First-principles data

[PBE+D3] beta-NaFeO2-type MgSiN2 (remark: doubtful: it includes the strain energy of another functional's geometry): ΔHf = -1.27 eV per atom
[BLYP] HfZrVN3 (space group P3m1), (11-20) surface, 9.5 Å film (remark: doubtful: it includes the strain energy of another functional's geometry): γ_surf = 1.92 J/m²
[rSCAN] Ge2SiN4 (space group Imma), Ga on the Si site (Ga_{Si}), 1 of 4 replaced (remark: doubtful: it includes the strain energy of another functional's geometry): substitutional energy = 3.53 eV
[DFT-PBE] CsCl-type TiRu(1 1 0) surface, 10.8 Å thick layer: E_vac − EF = 4.49 eV
[RPBE] CoTi (space group P4/mmm): volume = 13.7 A^3/atom
[DFT-r2SCAN] AlY3N4 (space group P-43m), neutral vacant N site (Vac_{N}), 32 atoms per supercell, pure elements as reference: ΔEf = 3.31 eV
[RPBE+D3] Al3In3Ga2P2As6 (space group Pm): CBM effective mass = 0.08 m₀
[DFT-PBEsol] ordered Sn0.8Ge0.2S0.6Te0.4 (space group Cm), neutral interstitial Ge (Ge_{i}), calculated in a cell of 30 atoms: calculated ε(lowest unoccupied) − ε(highest occupied) = 0.000 eV
[WC] dhcp Ag, neutral vacancy (Vac_{Ag}) (site 1 of 2), calculated in a cell of 36 atoms (remark: doubtful): N(E) within ~0.4 eV of EF = 0.284 states/eV per atom
[PBE+D3(BJ)] Se (space group P3121), substitutional P dopant (P_{Se}), 1 of 27 replaced: substitutional energy = 0.48 eV
[r2SCAN+rVV10] ilmenite NaBiO3 (space group R-3), (11-20) surface, 11.2 Å film: calculated electronic band gap = 1.32 eV [experimental value: bulk NaBiO3 (R-3): band gap 2.53 eV]
[DFT-PBE] ordered In0.5Ga0.5P0.25Sb0.75 (space group Pmm2): volume = 30.6 A^3/atom
[DFT-PBE] Nb2Rh5Cu2Al5 (space group P4mm) (remark: doubtful: the average over energy may be far from the value at the Fermi level itself, and can even change the other way): N(E) within ~0.4 eV of EF = 0.446 states/eV per atom
[DFT-PBEsol] PtCoO2 (space group R-3m), (11-20) surface, 5.6 Å film: net magnetization = 0.24 μ_B/atom
[DFT-PBE] B2 AlNi(1 1 0) surface, 10.1 Å thick layer: N(E) within ~0.2 eV of EF = 0.500 states/eV per atom
[PBE+U] CrMgO4 (space group Cmcm), neutral Mg on the Cr site (Mg_{Cr}), calculated in a cell of 36 atoms: net magnetic moment of the simulation cell (spin only) = 2 μ_B, maximum local spin moment = 0.401 μ_B